DFT results

At the B2GP-PLYP-D3(BJ)//ωB97X-D3(BJ) level, gaseous GeCl4(NH3) (name: amminetetrachlorogermanium) (remark: not checked against measurements) shows a vertical ionization energy of 10.80 eV, a vertical electron affinity of 0.63 eV, an adiabatic electron affinity (the anion is in loosely held pieces) of 1.95 eV and an anion vertical detachment energy (the anion is in loosely held pieces) of 3.62 eV. At the HSE06 + transition-state theory with r2SCAN prefactors level, H at an interstitial site in amorphous In-Ga-Zn oxide (In:Ga:Zn = 3:1:1 at. ratio) (168-atom sample no. 3) (remark: a learned potential made the glass; the activation energy is too high, to judge by measurements; corrected for the glass's own relaxation) shows an activation energy of the defect's diffusivity (charge +1, 100 to 400 °C) of 1.20 eV and a log10 of the diffusivity's Arrhenius prefactor in cm²/s (charge +1, 100 to 400 °C) of -1.2. According to r2SCAN+rVV10, the band of the bend of NH bonded to two Si (the lower in wavenumber of 2 such; 2 modes per cell) at the reacting site before the step N-H* + MoF6 → N-MoF5* + HF on β-Si3N4(0001) with 6.0 NH2 and 6.0 NH per nm² (1.5 nm² cell) (remark: not checked against measurements) has an infrared intensity (per cell, field normal to the surface) of 0.3 km/mol. According to r2SCAN+rVV10, the reaction [C2H3O2]* + Mo(C6H6)2 → [C2H3O2]Mo(C6H6)* + C6H6 at a full inhibitor layer of acetic acid (bound by AcOH + OH* → C2H3O2* + H2O; 5.4 per nm²), less one molecule per cell, on amorphous Al2O3 with 7.2 OH/nm² (1.11 nm² cell) (remark: not checked against measurements; a structure isn't fully relaxed; one patch of a glass that a learned potential made; the reference layer relaxed to a lower form; the slab has a lower form) has a reaction energy (from the separated reactants to the separated products) of 1.08 eV. According to B3LYP-D4/C-PCM, the first transition state in the aqueous cleavage of the Si-Si bond of Si(OH)3-SiH3 (a cluster model of silicon) by F⁻ (3 further explicit waters, etchant at 1 mol/L, associative path; at this point: Si-F forms) has a Si-Si distance (bond to the leaving group) of 2.336 Å, a magnitude of the imaginary frequency of 122 cm-1, a Si-F distance (forming bond) of 2.141 Å and an angle between the forming bond and the bond to the leaving group of 76 degrees. According to PBEsol + Landauer transport, the C54 TiSi2(001) / 7 atomic planes of Ta-terminated rock-salt TaN(111) / C54 TiSi2(001) junction (listed from the bottom up, matched at 3:7:3 surface cells, strained by up to 0.4%, each crystal's close-packed rows turned from the last one's by 18° then 18°, with a the shortest axis and c the longest) (remark: the same calculation in r2SCAN missed its lab check on sharp joins of pure metals; an idealized interface; a lower structure may exist) has a specific resistance of 3.75 fΩ m², a mean electron reflection probability of 66.9 % and a Landauer conductance per area of 0.1785 ×10¹⁵ S/m². At the PBEsol ΔSCF on HSE06 geometries level, an O atom (bonded to 2 Si at 1.64 Å with an angle of 133°; 2.9 Å from the defect's centre; 0.2 Å into the amorphous SiO2 from the interface) at a regular Si-Si bond with added F (charge +1; 1.2 Å into the Si from the interface) in a stack of model of the nitrided Si(001)–SiO2 interface (remark: atoms' shifts narrowly missed their lab check; one small model of the interface) shows a core-level O 1s binding-energy shift (relative to the same atom without the defect) of 0.72 eV, an initial-state part of the O 1s shift (relative to the same atom without the defect) of 0.57 eV and a final-state (screening) part of the O 1s shift (relative to the same atom without the defect) of 0.15 eV. At the transition-state theory on r2SCAN+rVV10 level, the reaction Hf(NMe2)4 → C8H23HfN4* + H* (by C-H scission; Hf(NMe2)4 = tetrakis(dimethylamido)hafnium) at a full inhibitor layer of 3-hexyne (bound by hexyne → C6H9* + ½ H2; 3.0 per nm²) on bare Pt(111) slab (1.67 nm² cell, gas at 10 Pa) (remark: not checked against measurements; with estimated vibrations) shows a Arrhenius activation energy of the reaction from the adsorbed state (250 °C) of 1.27 eV, a log10 of the prefactor of the reaction from the adsorbed state in s⁻¹ (250 °C) of 9.2, a log10 of the rate constant of the reaction from the adsorbed state in s⁻¹ (250 °C) of -3.0 and a log10 of the reaction probability per collision (250 °C) of -15.6. According to CCSD(T)//ωB97X-D3(BJ), the I-loss channel forming GeH3⁻ in DEA to gaseous GeH3I (remark: not checked against measurements) has a thermochemical threshold energy at 0 K of 1.17 eV. According to r2SCAN on HSE06 geometries, the Mg_In–V_O center in c-In2O3 (charge +2, spin 1/2, on the In site with 6 O at a mean 2.19 Å, about C1 symmetry, nucleus: In with 6 O at 2.12 to 2.36 Å, 4.62 Å from the atom with the most spin) (remark: the isotropic part lacks core polarization) has an isotropic ¹¹⁵In hyperfine coupling a of -128 MHz and an axial ¹¹⁵In hyperfine coupling b (A∥ = a + 2b) of 3.59 MHz. At the LAK on r2SCAN geometries level, interstitial H (charge 0; as H on metal; nearest metals Zn at 1.7 Å, Zn at 1.7 Å, Ga at 2.5 Å, Zn at 2.9 Å and In at 3.4 Å) in amorphous InGaZnO_x (In/Ga/Zn molar ratio 1/3/6) (remark: not checked against measurements; a learned potential made the glass; the structure isn't a minimum in HSE06; this form is never the stable one in HSE06) shows a standard deviation of the whole ESR pattern from In, Ga and H hyperfine splittings of 13.1 mT, a standard deviation of the whole ESR pattern from In, Ga and H hyperfine splittings (without the nucleus that adds most) of 2.7 mT and a participation ratio of the spin (as a share of a cell of about 150 atoms) of 0.062. According to r2SCAN meta-GGA, a F_i center in Ni3Si [Pm-3m] (most stable site, F next to 1 Si and 3 Ni) has a Bader charge of F of -0.88 e and a Bader volume of F of 7.5 Å³. At the LAK on r2SCAN geometries level, a Zn atom (neighbours O at 1.98, 1.98, 2.06 and 2.15 Å; nearest metal Ga at 2.82 Å; 2.01 Å from the defect) at an O vacancy (charge +1; the missing O was bonded to 2 Ga and 1 Zn; nearest metals Ga at 1.6 Å, Zn at 2.0 Å, Ga at 2.5 Å, Zn at 2.9 Å and Ga at 3.1 Å) in amorphous Ga-Zn oxide (Ga:Zn = 2:1) (remark: a learned potential made the glass; this form is never the stable one in HSE06) shows a net s spin on the atom (in its PAW sphere) of 0.008 electrons, a net p spin on the atom (in its PAW sphere) of 0.007 electrons and a net d spin on the atom (in its PAW sphere) of 0.013 electrons. At the scalar-relativistic CCSD(T) level, a neutral Ti atom interacting with a neutral Cd atom in vacuum (lowest electronic state found, head-on collision, by centre-of-mass energy) (remark: not checked against measurements) shows a distance of closest approach (at 1000 eV) of 0.603 Å and a distance of closest approach (at 3000 eV) of 0.4155 Å. According to PBEsol (partly with r2SCAN force constants) + T-matrix and Boltzmann transport, the oxygen monovacancy (V_O) in ZnInGaO4 [R3m] (ordered model, (1 Ga + 3 Zn)-coordinated O site, charge +2, no free-carrier scattering, 1e20 defects/cm³) (remark: the same calculation in r2SCAN missed its lab check on dopants that give free carriers; the defect's scattering is probably a little low; the real, disordered material conducts heat much less well; a lower structure may have been missed; this charge state may not be the stable one) has a mean phonon-defect scattering rate (0.5 THz) of 0.088 ns⁻¹, a mean phonon-defect scattering rate (1 THz) of 1.3 ns⁻¹, a mean phonon-defect scattering rate (1.5 THz) of 7.6 ns⁻¹, a mean phonon-defect scattering rate (2 THz) of 66 ns⁻¹, a mean phonon-defect scattering rate (3 THz) of 94 ns⁻¹ and a mean phonon-defect scattering rate (4 THz) of 65 ns⁻¹. According to RPBE on rescaled r2SCAN geometries, interstitial B in Rh [Fm-3m] (under 1 bar each of B2H6 and H2, if no compound forms) (remark: the same calculation in r2SCAN missed its lab check on heats of solution; beyond the dilute limit, so only a formal value) has a log10 of the solubility in B atoms per host atom (100 °C) of 10.3, a log10 of the solubility in B atoms per host atom (400 °C) of 8.0 and a log10 of the solubility in B atoms per host atom (800 °C) of 7.0. According to r2SCAN-D4/SMD//B3LYP-D4, the aqueous cleavage of the Si-O bond of Si(OSiH3)(OH)2-OSiH3 (a cluster model of SiO2) by water (helped by F⁻) (3 further explicit waters, etchant at 1 mol/L, associative path) (remark: this method missed its lab check) has a Gibbs energy of the third intermediate relative to the separated reactants (adduct, 25 °C) of 58.7 kJ/mol, a Gibbs energy of the fourth transition state relative to the separated reactants (Si-O breaks, 25 °C) of 63.4 kJ/mol and a Gibbs energy of the product complex relative to the separated reactants (25 °C) of 9.2 kJ/mol. According to scalar-relativistic LDA, a neutral Ca atom interacting with a neutral Se atom in vacuum (lowest electronic state found, relative to the separate atoms) (remark: not checked against measurements) has an interaction energy (0.6 Å apart) of 686.8 eV, an interaction energy (0.7 Å apart) of 419.7 eV, an interaction energy (0.8 Å apart) of 270.5 eV, an interaction energy (0.9 Å apart) of 177.4 eV, an interaction energy (1 Å apart) of 116.1 eV and an interaction energy (1.1 Å apart) of 75.62 eV. According to one-shot HSE06 on r2SCAN+rVV10 orbitals and geometries, a free-standing (011) film of 8 cation layers cut from polar orthorhombic (Pca21) ZrO2 (polar axis c, 1×2 cell, with 1 × (OH⁻ added on the positive face and H⁺ added on the negative face) per 76 Å² cell) (remark: not checked against measurements; includes the effect of the field from its faces' net charge) has an excess energy per surface area (mean of both faces, relative to the crystal and free H2O at 0 K) of 1.229 J/m² and an energy relative to the bulk monoclinic (P21/c) phase and free H2O at 0 K of 425.2 meV per cation. According to r2SCAN + transition-state theory with r2SCAN vibrations, the Si vacancy on Ir/Si-terminated MnP-type IrSi(010) (ideal cut) (remark: this method missed its lab check on pure metals' adatoms; the perfect crystal would probably distort at 0 K; a lower path may exist; this ideal face wouldn't be stable in equilibrium; the crystal distorts easily, so it may depend on the cell; may not be converged with the cell's size) has a log10 of the surface mass-transport diffusivity δD in cm³/s at 100 °C (along [100], stoichiometric crystal) of -33.9, a log10 of the surface mass-transport diffusivity δD in cm³/s at 300 °C (along [100], stoichiometric crystal) of -25.2 and a log10 of the surface mass-transport diffusivity δD in cm³/s at 400 °C (along [100], stoichiometric crystal) of -22.9. According to r2SCAN on r2SCAN+rVV10 geometries, Ca-for-Al substitution at the (10-10) 180° domain wall of wurtzite-structure AlN (the zigzag inversion boundary IDB*, charge -1, one defect per 93 Å² of wall, wall moving held flat) (remark: not checked against measurements; uncorrected for its images' field, which can attract the wall) has a barrier for the wall to step through the defect (easier direction) of 3.221 eV, a barrier for the wall to step through the defect (harder direction) of 3.528 eV, a highest overall climb for the wall to pass the defect (easier direction) of 3.414 eV and a highest overall climb for the wall to pass the defect (harder direction) of 3.528 eV. At the CCSD(T)//PBE0-D3(BJ) level, the gas-phase reaction Ga(NMe2)(OiPr)2 → Ga(OiPr)2 + NMe2 (remark: not checked against measurements) shows a bond dissociation enthalpy at 298 K of 320.4 kJ/mol. At the PBE0-D3(BJ)//ωB97X-D3(BJ) level, electron-attachment-induced dissociation of gaseous NbS into S⁻ and a neutral niobium atom (remark: not checked against measurements) shows a thermochemical threshold energy at 0 K of 3.20 eV. According to transition-state theory on ωB97M-V//r2SCAN+rVV10, the reaction [C4H9O3P]H* + HfCp(NMe2)3 → [C4H9O3P]Hf(C5H5)(NMe2)2* + HNMe2 (HfCp(NMe2)3 = (cyclopentadienyl)tris(dimethylamido)hafnium) at a full inhibitor layer of butylphosphonic acid (bound by BuPO3H2 + OH* → PC4H10O3* + H2O; 3.4 per nm²) on amorphous SiO2 with 4.1 OH/nm² (1.45 nm² cell, gas at 10 Pa) (remark: not checked against measurements; from a constrained structure, not a true saddle; one patch of a glass that a learned potential made; the slab has a lower form; the top may be a constrained point on the way into the layer; with estimated vibrations) has a Arrhenius activation energy of the reaction from the adsorbed state (250 °C) of 0.34 eV, a log10 of the rate constant of the reaction from the adsorbed state in s⁻¹ (250 °C) of 7.0, a log10 of the reverse rate constant in s⁻¹ (250 °C) of -3.8 and a log10 of the reaction probability per collision (250 °C) of -5.2. According to r2SCAN+rVV10, 180° domain wall on (110) in ferroelectric orthorhombic Pca2_1 Hf0.5Zr0.5O2 with Gd substituted for Hf at the wall (with the tetragonal pattern reversed and the polar layers in register, cations ordered in planes that alternate along c, charge -1, defect at (0.5, 0.5, 0) of the non-polar parent's cell, one defect per 74 Å² of wall) has a shortest bond of Gd (at its best place at the wall) of 2.17 Å, a Bader charge of Gd (at its best place at the wall) of 2.20 e, a shortest bond of Gd (in its preferred domain) of 2.17 Å and a Bader charge of Gd (in its preferred domain) of 2.20 e. At the r2SCAN meta-GGA level, an O atom (bonded to 1 In and 3 Zn; 3.90 Å from the defect) at interstitial H (charge -1; as a hydroxyl; nearest metals In at 2.3 Å, Zn at 2.4 Å, Zn at 2.6 Å, In at 2.7 Å and Zn at 2.7 Å) in indium zinc oxide (amorphous, 1 In per 3 Zn) (remark: such values missed their lab check; a learned potential made the glass; it may ionize in a larger cell; metals trap two of the electrons, and in HSE06 such forms are almost never as stable as charge +1) shows a quadrupole coupling C_Q of ¹⁷O of -1.07 MHz and a field-gradient asymmetry η of 0.48. According to r2SCAN+rVV10, one H2 molecule in Si44O66 model of amorphous SiOₓ with x = 1.5 (at one cell's bottleneck, in a ring of 7 Si and 7 O atoms, centred 2.29 Å from the nearest atom of the undisturbed glass, closest contact H to O 2.36 Å, at the transition state) (remark: the glass is a bond-switching model) has a harmonic wavenumber of the guest with the glass held still (highest mode) of 4480 cm-1, a harmonic wavenumber of the guest with the glass held still (2nd highest mode) of 670 cm-1, a harmonic wavenumber of the guest with the glass held still (3rd highest mode) of 420 cm-1, a harmonic wavenumber of the guest with the glass held still (4th highest mode) of 270 cm-1 and a harmonic wavenumber of the guest with the glass held still (5th highest mode) of 200 cm-1. According to rev-vdW-DF2, the band of the antisymmetric B-H stretch of BH2 bonded to two Ge (one mode per cell) at the reacting site after the step BH3(g) + H* → BH2* + H2(g) (at a surface Ge atom next to Ge) on H-terminated Si(001)-(2×1) (2.4 nm² cell) (remark: the product may have lower forms) has a harmonic wavenumber of 2534 cm-1. According to transition-state theory on rev-vdW-DF2//r2SCAN+rVV10, the reaction [C4H10O3P]* + Ru(PhEt)(Et-chd) → [C4H10O3P]Ru(PhEt)* + Et-chd (Ru(PhEt)(Et-chd) = (1-ethyl-1,4-cyclohexadiene)(ethylbenzene)ruthenium) at a full inhibitor layer of butylphosphonic acid (bound by BuPO3H2 → PC4H10O3* + ½ H2; 5.6 per nm²) on clean (100)-oriented TiN surface (1.78 nm² cell, gas at 10 Pa) (remark: not checked against measurements; from a constrained structure, not a true saddle; its electronic state is in doubt; the final products' energy is unknown; with estimated vibrations) has a log10 of the net rate per site in s⁻¹, ignoring competing reactions (150 °C) of -105.8, a log10 of the net rate per site in s⁻¹, ignoring competing reactions (250 °C) of -85.8 and a log10 of the net rate per site in s⁻¹, ignoring competing reactions (350 °C) of -72.2. At the RPBE level, a V_Ag center in Ag (remark: the same calculation in PBEsol missed its lab check) shows a relaxation volume of -5.1 Å³, a slope of the formation energy with tensile biaxial strain in the (111) plane of 27 meV/% and a slope of the formation energy with tensile strain under uniaxial stress along [100] of 4 meV/%. According to r2SCAN+rVV10//rev-vdW-DF2, δ-Ni2Si(100) (axes b < a < c), Ni-terminated, with an atomic P adlayer (1.05 nm² cell) (remark: not checked against measurements; at best metastable in rev-vdW-DF2) has a mean formation energy per adsorbate (17.2 per nm², against PH3(g) and H2(g)) of -0.42 eV. At the PBEsol on HSE06 geometries level, an O vacancy (charge +2; 2.9 Å into the amorphous Al2O3 from the interface at the N face (000-1) of Al0.25Ga0.75N; nearest its centre are Al at 2.2 Å, O at 2.2 Å and Al at 2.3 Å) in a stack of Al2O3-on-Al0.25Ga0.75N heterostructure with (0001) substrate orientation (remark: atoms' shifts narrowly missed their lab check; one small model of the interface; the glass has partly ordered; includes a wider rearrangement of the stack; atoms move off their sites) shows an initial-state Al 2p binding-energy shift caused by the defect (one atom 2.2 Å from the defect's centre) of 0.82 eV, an initial-state O 1s binding-energy shift caused by the defect (one atom 2.2 Å from the defect's centre) of 1.35 eV, an initial-state Al 2p binding-energy shift caused by the defect (one atom 2.3 Å from the defect's centre) of 1.42 eV, an initial-state O 1s binding-energy shift caused by the defect (one atom 2.5 Å from the defect's centre) of 1.09 eV, an initial-state O 1s binding-energy shift caused by the defect (one atom 2.6 Å from the defect's centre) of 1.10 eV and an initial-state O 1s binding-energy shift caused by the defect (one atom 2.7 Å from the defect's centre) of 0.59 eV.